Simulation summary

HSE06 predicts that BiSbO4 (bismuth antimonate) [P1, #1] has a calculated electronic band gap of 2.41 eV. PET-MAD-S 1.6 (machine-learned potential) predicts that Ca2YZn3 [P4/mmm, #123] has a C44 of 33.22 GPa, a Hill-averaged Poisson ratio of 0.230, a speed of sound (longitudinal, polycrystalline) of 4.386 km/s, a transverse sound velocity v_t of the polycrystalline aggregate of 2.599 km/s and a Debye characteristic temperature from elastic data of 298.1 K. GAM predicts that NaHgSbSe4 [I-4, #82] has a calculated direct band gap of 1.264 eV. LDA predicts that stannite-type Cu2HgSnSe4 (applied [001]–[110] shear of +3%) has an elastic strain energy of 2.141 meV atom⁻¹ and a tangential stress of 0.970 GPa.